* otherwise H-covered Si(111), reaction SiHCl3(g) → SiCl3* + H* (dissociative adsorption) at two neighbouring top atoms (bare Si and bare Si), 1.15 nm² cell: HSE06-D3(BJ)//r²SCAN+rVV10 (remark: not checked against measurements) adsorption energy prior to reaction, negative for binding -0.53 eV, energy of reaction, from isolated reactants to product -2.84 eV
* single-silanol-terminated (101) surface of α-cristobalite SiO2 with a hydroxyl density of 4.9 nm⁻², etch step (*O)3Si(NH2) + HCl(g) → (*O)3SiCl + NH3(g) (HCl replacing NH2), simulation cell of 1.63 nm²: HSE06-D3(BJ)//r²SCAN+rVV10 with a ωB97M-V cluster correction (remark: not checked against measurements; a lower adsorbed state, with the proton already passed, may exist) pre-reaction adsorption energy (negative = favorable) -0.49 eV